Compound & Space group & Case & Functional & Remark & Result \\
\hline
4H-CSi & - & ruthenium interstitial (Ru$_{\mathrm{i}}$) & r²SCAN with HSE06 band edges & a lower state may be missing & most positive stable charge state 2 e; lower limit of the stable charge states -2 e \\
N$_2$OSi$_2$ & Cmc2$_1$, #36 & aluminum interstitial (Al$_{\mathrm{i}}$) & r²SCAN with HSE06 band edges & a lower state may be missing & most positive stable charge state 3 e; lower limit of the stable charge states -3 e \\
α-O$_2$Te & - & substitutional silicon impurity at the tellurium site (SiTe) & DFT-HSE06 & a further charge may be stable & most positive stable charge state 0.00 e; lower limit of the stable charge states -2 e \\
GaP & - & oxygen interstitial (O$_{\mathrm{i}}$) & r²SCAN with HSE06 band edges & a further charge may be stable; a charge may not be stable; a lower state may be missing & most positive stable charge state 0.00 e; lower limit of the stable charge states -2 e \\
yttrium aluminum garnet (Al$_5$O$_{12}$Y$_3$) & - & substitutional zinc impurity at the aluminum site (ZnAl), on the 24d site with 4 O neighbours at a mean 1.77 Å & DFT-HSE06 & a charge may not be stable; a further charge may be stable; not checked against measurements & most positive stable charge state 3 e \\
hexagonal La$_2$O$_3$ & - & substitutional erbium impurity at the lanthanum site (ErLa) & DD-RSH-CAM & the carriers may be the host's own; a charge may not be stable; a further charge may be stable & most positive stable charge state 2 e \\
zinc-blende CdS & F$\bar{4}$3m, #216 & tantalum interstitial (Ta$_{\mathrm{i}}$) & DD-RSH-CAM & a lower state may be missing; a further charge may be stable; this method missed its lab check & most positive stable charge state 5 e; lower limit of the stable charge states 0.00 e \\
ordered Ga$_{0.125}$Al$_{0.875}$N & Cm, #8 & substitutional chromium impurity at the aluminum site (CrAl), an ordered alloy, on the 4b site with 4 N neighbours at a mean 1.89 Å & r²SCAN with HSE06 band edges & a charge may not be stable; this method missed its lab check & most positive stable charge state 3 e; lower limit of the stable charge states -2 e \\